DFT (LDA) run on Ba2MnFeO6 [No. 123] finished: net magnetization = 0.64 μB per atom
GFN1-xTB (tight binding) run on ordered Sn0.1Si0.4Ge0.5 [No. 8], uniaxial strain ∥ [001]: +4.5% finished: elastic strain energy = 15.91 meV per atom, σ_uniaxial (tensile > 0) = 4.707 GPa
DFT-PBEsol run on ordered Sn0.25Si0.25Ge0.5 [No. 115] finished: B_0 = 64 GPa
hybrid DFT (HSE06) run on tetragonal perovskite BTO finished: theoretical E_g^dir = 3.689 eV [experiment: smallest direct gap 3.13 eV (tetragonal, single crystal, 298 K, from k^2 extrapolation, optical absorption edge)]